DFT results

Pt3Pd3Ag3CdIn2 (space group Cmm2) / HSE / formation energy from the elements -0.40 eV per atom
In1 Ir1 Ni1 Sc1 (space group F4̄3m) / r²SCAN / V/N 16.0 A^3/atom
Bi1 Cd1 K2 Sb1 Sr1 (space group I2₁2₁2₁) / r²SCAN (remark: doubtful) / directionally averaged hole effective mass (harmonic mean) 0.319 m₀
Ba2 Co1 Si1 (space group R3m) / vdW-DF-cx / formation energy from the elements -0.20 eV per atom